Computed values

Within PBEsol, K$_2$Li$_4$LuScSb$_4$ (space group #12) is found to have a hole conductivity effective mass (directional harmonic mean) of 0.332 m_e, a Voigt–Reuss–Hill shear modulus of 21.14 GPa, an E$_{Hill}$ of 50.86 GPa, a highest zone-center phonon frequency of the computed cell of 440.3 1/cm, a mixing energy relative to KLi$_2$LuSb$_2$ and KLi$_2$ScSb$_2$ in the P$\bar{3}$m1 structure of 2.068 meV atom⁻¹ and a Poisson's ratio (Voigt–Reuss–Hill average) of 0.203.

Within SG4, RbLiWO$_4$ (space group #82) (remark: doubtful) is found to have a hole conductivity effective mass (directional harmonic mean) of 4.602 m_e.

GaB$_5$N$_6$ (space group #189) was studied in HSE06 (remark: doubtful), where its hole conductivity effective mass (directional harmonic mean) equals 0.927 m_e.

Within LDA, SnGe3Se3Te (space group R3m) (remark: doubtful: the gap is so narrow that the bands may be inverted) is found to have a hole conductivity effective mass (directional harmonic mean) of 0.395 m_e.

Within PBEsol, ScNaNbVO$_7$ (space group #1) (remark: doubtful) is found to have a hole conductivity effective mass (directional harmonic mean) of 2.752 m_e.

Within MVS, Rb$_2$KNb$_3$O$_9$ (space group #156) (remark: doubtful) is found to have a hole conductivity effective mass (directional harmonic mean) of 1.716 m_e.

Pb4TeSO10 (space group Cm) was studied in AM05, where its hole conductivity effective mass (directional harmonic mean) equals 1.812 m_e.

Within r2SCAN, Rb2AgCoCl6 (space group P-3m1) (remark: doubtful) is found to have a hole conductivity effective mass (directional harmonic mean) of 3.370 m_e.

Within GAM, MgCu$_2$SiSe$_4$ (space group #121) is found to have a hole conductivity effective mass (directional harmonic mean) of 0.408 m_e.

Within r2SCAN, CaMg3O12 (space group C2) is found to have a hole conductivity effective mass (directional harmonic mean) of 2.502 m_e and a mixing energy relative to CaO$_3$ and MgO$_3$ in the Aea2 structure of -6.033 meV atom⁻¹.

Within rVV10, a sheet of CrTe2I (space group C2/m) (2 layers) (remark: doubtful) is found to have a hole conductivity effective mass (directional harmonic mean) of 0.927 m_e.

Mg4ZnSe5 (space group R3m) was studied in r2SCAN, where its hole conductivity effective mass (directional harmonic mean) equals 0.530 m_e.